Task: estimate the DFT (r2SCAN) result for perovskite CdO3V [Pnma] (remark: the magnetic order is undecided).
Answer: largest atomic moment 0.83 μB, magnetisation 0.22 T, size of the spin polarisation at Fermi level 100 % and lead of parallel spins over the best other order 2 meV per magnetic atom

Q: What does DFT (r2SCAN) give for Sr4ZrRu3O12 [C2/m] (remark: the magnetic order is undecided)?
A: The largest atomic moment is 1.14 μB and the magnetisation is 0.00 T.

Q: What does PBE0 give for CuAl7W12O48 [P1] (remark: the magnetic order is undecided)?
A: The largest atomic moment is 1.22 μB and the magnetisation is 0.02 T.

Q: What does r²SCAN+rVV10 give for Cu5(NH3)4(CN)6 [P21/c]?
A: The largest atomic moment is 0.65 μB, the magnetisation is 0.00 T and the lead of parallel spins over the best other order is -1 meV per magnetic atom.